DFT results

otherwise H-terminated Si(001)-2×1, gain peak (mostly the symmetric C-H stretch of CH3 bonded to Ge) in the infrared difference spectrum (after less before, reacting groups only, field normal to the surface, 20 cm-1 line width) of the step SiH3CH3(g) → SiH3* + CH3* (at neighbouring atoms of two dimers in one row (bare Ge and bare Ge)), 2.4 nm² per periodic cell by r²SCAN+rVV10 (remark: not checked against measurements; this method's intensities are noisy on Si and Ge, and weak ones by twofold or more; the product may have lower forms) → infrared intensity gained (per cell, as that of one line of the same height) 2.1 km/mol